First-principles data

HfGeO4 (hafnium germanate) (C2/m), constrained to the HfTiO4 lattice
functional: r²SCAN
static dielectric constant: 19

AlBaGeH (P3m1), -2.25% uniaxial strain parallel to [0001]
functional: GGA-PBEsol
remark: doubtful
static dielectric constant: 21

YTeCl (P63mc), on the lattice of BiTeCl
functional: PBE+D3(BJ)
static dielectric constant: 13

W2SSe3 (P3m1), -0.75% biaxial strain in the (0001) plane
functional: PBE+D3(BJ)
static dielectric constant: 13

YGaN2 (P-4m2), on the lattice of InGaN2
functional: GGA-PBEsol
static dielectric constant: 12

ZnCdSSe (P3m1), (0001)-plane biaxial strain: +2%, cell clamped out of plane
functional: GGA-PBE
remark: doubtful
static dielectric constant: 11

InSc3N4 (Pmm2)
functional: r2SCAN+D3(BJ)-ATM
static dielectric constant: 22

Na2O (Fm-3m), +2.4% biaxial strain in the (110) plane, other dimensions held
functional: GGA-PBEsol
static dielectric constant: 8
measured: unstrained Na2O (Fm-3m): static permittivity 15 (at 450 MHz)